Simulation summary

formula; symmetry; system; functional; remark; substitution energy [eV]
D019 YAl3; P63/mmc; substitutional Zn impurity at the Al site, on 1 of 18 sublattice sites; r²SCAN; doubtful: it includes the strain energy of another functional's geometry; 0.2
Al4HfZrC5; R3m; substitutional Sn impurity at the Al site (site 1 of 4), on 1 of 12 sublattice sites; PBEsol; doubtful; 1.8